At the rev-vdW-DF2 on r2SCAN+rVV10 geometries level, one Al atom on free-standing pristine hexagonal bilayer SiO2 (remark: not checked against measurements) shows an activation energy for penetration of the sheet from the site where it lands of 1.04 eV.
At the rev-vdW-DF2 level, one Ta atom on free-standing pristine monolayer 1H-TaS2 (remark: not checked against measurements) shows an activation energy for penetration of the sheet from the site where it lands of 2.69 eV.
At the rev-vdW-DF2 on r2SCAN+rVV10 geometries level, single Sb atom on freestanding monolayer h-BN with a tetravacancy (one N and its three nearest neighbours missing) (remark: not checked against measurements; the top is a crossing of two electronic states; assumes that the spin changes freely; leaving the opening costs more) shows an activation energy for penetration of the sheet from the site where it lands of 0.11 eV.
At the r2SCAN+rVV10 level, single Hf atom on suspended h-BN monolayer with a tetravacancy centred on one N whose 6 edge atoms are each terminated by one H (remark: not checked against measurements; a trap on the path costs more to leave) shows an activation energy for penetration of the sheet from the site where it lands of 1.09 eV.